[HSE06] Sb_Ge at a Ge dangling-bond site backed by three Ge atoms near the Ge(001)/GeO₂ interface, distance from interface 2 into the Ge: 1.4 Å (remark: one site in one model; one charge is only metastable; an unsure charge correction; this method missed its lab check): (0/-2) charge transition level above the Ge VBM = 0.82 eV
[TASK] H interstitial near the Ge(001) interface with HfO₂, 0.4 Å into the Ge from interface 2, the lower (001) face of Ge against HfO2, bonded to 1 O at charge +1, bonded to 1 O at charge -1 (remark: one site in one model; one charge is only metastable; includes a wider rearrangement of the stack; its rebonding leaves an atom further out short of a bond; the H stays a proton, with its electrons on the stack's own atoms; its depth differs with its charge; the same calculation in HSE06 missed its lab check): (0/-1) charge transition level above the Ge VBM = -1.13 eV
[HSE06] H interstitial near the Ge(001) interface with Al₂O₃, interface 2, Al₂O₃ against the lower (001) face of Ge, 6.8 Å into the Ge, bonded to 2 Ge when charged +1, to 1 Ge when charged -1 (remark: one site in one model; a metastable level; not converged with the cell's size; this method missed its lab check): (+1/0) charge transition level above the Ge VBM = 0.43 eV, (+1/0) charge transition level below the CBM of Ge = 0.24 eV, Et − Ev (+1/0), a-Al₂O₃ = 2.68 eV, separation between the amorphous Al₂O₃ conduction-band edge and the +1/0 trap level, EC − Et = 2.76 eV, (0/-1) charge transition level above the Ge VBM = 0.27 eV, (0/-1) charge transition level below the CBM of Ge = 0.39 eV